## Zn<sub>2</sub>AgZr<sub>3</sub> [P4/mmm, No. 123], Hf at the Zr position (13-fold site), 1 in 12
HSE06 results
remark: doubtful: it relaxed to a cell whose proportions differ from the given one's by over 8%
substitution energy: 0.2 eV

## LaIr2Al3 [P6/mmm], Sr substituting for La, 1 in 6
r2SCAN-L results
remark: doubtful: it includes the strain energy of another functional's geometry
substitution energy: 1.1 eV

## ordered Sn<sub>0.25</sub>Si<sub>0.25</sub>Ge<sub>0.5</sub> [P3m1, No. 156], Al at the Sn position (site 1 of 4), 1 in 12
SevenNet-0 (machine-learned potential) results
substitution energy: -0.4 eV

## chalcopyrite copper gallium telluride, Ge at the Ga position, 1 in 8
PBEsol+D3 results
remark: doubtful: it includes the strain energy of another functional's geometry
substitution energy: 1.2 eV

## ZrYGe [I4/mmm, No. 139], Al at the Ge position, 1 in 10
PBEsol results
substitution energy: 1.6 eV

## ordered Ga<sub>0.875</sub>Al<sub>0.125</sub>Se<sub>0.75</sub>S<sub>0.25</sub> [P3m1, No. 156], Bi at the S position (next to 3 Ga), 1 in 6
rVV10 results
substitution energy: 2.3 eV

## In<sub>2</sub>Ag<sub>2</sub>GeO<sub>6</sub> [C2/m, No. 12], F at the O position (4-fold site), 1 in 18
SevenNet-0 (machine-learned potential) results
substitution energy: -0.5 eV

## In6GaSb7 [C2/m], Hg substituting for In (site 1 of 3), 1 in 18
HSE06 results
remark: doubtful: it includes the strain energy of another functional's geometry
substitution energy: 0.3 eV

## ζ-niobium(V) oxide, Lu at the Nb position, 1 in 8
HSE06 results
remark: doubtful: it includes the strain energy of another functional's geometry
substitution energy: 3.8 eV

## ZrSnS2Se2 [C2/m], Pt substituting for Sn, 1 in 6
vdW-DF2 results
remark: doubtful: it includes the strain energy of another functional's geometry
substitution energy: -0.1 eV

## delta-Pd2Al3 [P-3m1], Lu substituting for Pd, 1 in 12
rev-vdW-DF2 results
remark: doubtful: it includes the strain energy of another functional's geometry
substitution energy: 3.2 eV

## InYBa<sub>2</sub>Se<sub>5</sub> [P2<sub>1</sub>, No. 4], Te at the Se position (next to 1 Y), 1 in 20
HSE06 results
substitution energy: 0.8 eV